PBE0 run on K8Li8Pb7RhF48 [C2] (remark: the magnetic order is undecided) finished: net magnetic moment μ = 0.01 μ_B/atom
r2SCAN run on monoclinic Zr2BeSi [P2_1/m] finished: net magnetic moment μ = 0.00 μ_B/atom
r²SCAN+D4 run on orthorhombic TaMoTe4 [Pmn2_1] finished: net magnetic moment μ = 0.00 μ_B/atom
r2SCAN run on Ca2Mg12Pt7 [P-6] finished: net magnetic moment μ = 0.00 μ_B/atom
PBE0 run on CrZr8Si7O32 [I-4] (remark: the magnetic order is undecided) finished: net magnetic moment μ = 0.04 μ_B/atom
r²SCAN+U run on cubic nickel germanate [Fd-3m] finished: net magnetic moment μ = 0.00 μ_B/atom
r²SCANh run on triclinic ordered BeSiSb0.0625As0.9375P [P1] finished: net magnetic moment μ = 0.00 μ_B/atom
r²SCAN+rVV10 run on hexagonal Sc5Si3 [P6_3/mcm] finished: net magnetic moment μ = 0.00 μ_B/atom
r2SCAN run on orthorhombic Sc2Pt [Pnma] finished: net magnetic moment μ = 0.00 μ_B/atom
r2SCAN run on orthorhombic Zr2S3 [Fddd] finished: net magnetic moment μ = 0.00 μ_B/atom
r2SCAN run on ScHfB4 [Pmmm] finished: net magnetic moment μ = 0.00 μ_B/atom
r2SCAN run on cubic Hf2MoIn [Fm-3m] finished: net magnetic moment μ = 0.00 μ_B/atom
HSE06 run on tetragonal FeSb2O6 [P4_2/mnm] finished: net magnetic moment μ = 0.00 μ_B/atom
vdW-DF-cx run on Hf3Se2 [I4/mmm] finished: net magnetic moment μ = 0.00 μ_B/atom
r²SCANh run on triclinic Zn15PbGe16As8P24 [P1] finished: net magnetic moment μ = 0.00 μ_B/atom
r2SCAN run on monoclinic W15CoB16 [C2] finished: net magnetic moment μ = 0.00 μ_B/atom
r²SCAN+rVV10 run on monoclinic Zn3In2F8 [C2/m] finished: net magnetic moment μ = 0.00 μ_B/atom
r2SCAN run on KAg2SbS4 [I-42m] finished: net magnetic moment μ = 0.00 μ_B/atom
optB86b-vdW run on orthorhombic ScSI [Pmmn] finished: net magnetic moment μ = 0.00 μ_B/atom
r2SCAN run on orthorhombic ZrGeTe3 [Pnma] finished: net magnetic moment μ = 0.00 μ_B/atom
HSEsol run on monoclinic Cs16SrHg7I8Br24 [Cm] finished: net magnetic moment μ = 0.00 μ_B/atom
HSE06 run on tetragonal ordered MgGe0.5Si0.5N2 [I-42m] finished: net magnetic moment μ = 0.00 μ_B/atom
r2SCAN run on GdDyC4 [Cmmm] (remark: 4f moments left out) finished: net magnetic moment μ = 0.00 μ_B/atom
HSE06 run on CdAs2 [I4122] finished: net magnetic moment μ = 0.00 μ_B/atom
r²SCAN+D4 run on trigonal Sb3TeSe2 [P-3m1] finished: net magnetic moment μ = 0.00 μ_B/atom
HSE06 run on rhombohedral Zn3InGaO6 [R3m] finished: net magnetic moment μ = 0.00 μ_B/atom
r²SCAN+rVV10 run on BaRh4Sb12 [Im-3] finished: net magnetic moment μ = 0.00 μ_B/atom
r2SCAN run on RhPtBeZn [F-43m] finished: net magnetic moment μ = 0.00 μ_B/atom
r2SCAN run on cubic Hf6Pd7Al16 [Fm-3m] finished: net magnetic moment μ = 0.00 μ_B/atom
r2SCAN run on monoclinic rubidium molybdate finished: net magnetic moment μ = 0.00 μ_B/atom
PBEsol run on cubic Co2ZnSi [Fm-3m] finished: net magnetic moment μ = 0.00 μ_B/atom
r²SCAN+U run on scheelite SrWO4 [I41/a] finished: net magnetic moment μ = 0.00 μ_B/atom